Simulation summary

| Crystal | Space group | Case | Theory | Remark | Result |
|---|---|---|---|---|---|
| CsClF₂ | R3̄m, #166 | neutral Cl monovacancy (V_{Cl}), 32-atom supercell, elemental reference states | DFT (PBEsol) | - | formation energy E_f 2.0 eV |
| Cd2SPo | I-42d | - | r2SCAN meta-GGA | - | a 6.319 angstrom; unit cell dimension c 12.51 angstrom; mass per unit volume 6.196 g/cm3; mean nearest-neighbor separation 2.653 angstrom; avg. distance from S to its 4 NNs 2.568 angstrom |
| Pt₄S₃Se₅ | - | neutral Se monovacancy (V_{Se}) (site 3 of 5) in a sheet, 36-atom supercell, elemental reference states | DFT (PBEsol) | - | formation energy E_f 2.0 eV |
| Y₄Rh₃Pd | P4/mmm, #123 | - | rev-vdW-DF2 | - | electronic density of states near the Fermi level (within about 0.4 eV) 0.533 states/eV per atom |
| (311)-oriented L12 MnNi₃ surface | - | 6.3 Å thick layer | MEAM (force field) | - | surface energy σ 1.9 J m-2 |
| GaB₃N₂P₂ | Cm, #8 | neutral B-on-Ga antisite defect (B_{Ga}) (3-fold site), supercell size: 32 atoms | r2SCAN+rVV10 | - | electronic density of states near the Fermi level (within about 0.4 eV) 0.114 states/eV per atom |
| Mn₄CrO₈ | C2/m, #12 | neutral Cr-on-Mn antisite defect (Cr_{Mn}) (site 1 of 3), supercell size: 26 atoms | PBEsol+DMFT | not the ground state | largest paramagnetic-state d-shell local moment at long times 4.817 Bohr magnetons; maximum instantaneous local moment of a d shell 4.835 Bohr magnetons |
| MnSnIn₄S₈ | R3m, #160 | - | TM | not the ground state | electronic density of states near the Fermi level (within about 0.4 eV) 0.294 states/eV per atom; electron spin polarization in an energy window around EF -50.80 %; largest atomic spin magnetic moment 1.532 Bohr magnetons |
| NiCl₂ | P6₃mc, #186 | 2D slab, N = 2 layers | MS2 | - | direction-averaged hole mass mh (harmonic mean) 0.834 mₑ; largest atomic spin magnetic moment 1.597 Bohr magnetons |
| RuAgCu2 | P3m1 | (11-20) surface, 8.0 Å film | r2SCAN meta-GGA | doubtful | largest atomic spin magnetic moment 1.101 Bohr magnetons |
| In₅Al₃Sb₈ | Cm, #8 | neutral In monovacancy (V_{In}) (site 4 of 5), supercell size: 48 atoms | MS-PBEl | doubtful: the moment doesn't fit the electron count, so bands are partly filled on this k-mesh | theoretical HOMO-LUMO energy gap ΔEHL 0.000 eV |
| KHgSe | - | (001) film, about 7 Å thick (on the ordered crystal's own axes), with Cs for the outermost K | DFT (PBEsol) | - | EA 1.5 eV |
| ZrTiIr2Co2Zn2 | P-4m2 | - | r2SCAN meta-GGA | - | a 4.272 angstrom; unit cell dimension c 6.095 angstrom |
| ZrNiSi | I4/mmm | (001) surface, 6.5 Å film | r2SCAN meta-GGA | - | surface energy σ 2.0 J m-2 |
| Al₂₁Si₂P₁₀As₉ | P3, #143 | dopants far apart | r2SCAN meta-GGA | doubtful | energy of the pair relative to the two isolated defects -0.067 eV |
| (110)-oriented ScHfRuCo surface | P4mm, #99 | 6.7 Å thick layer | r2SCAN meta-GGA | doubtful | surface energy σ 2.3 J m-2 |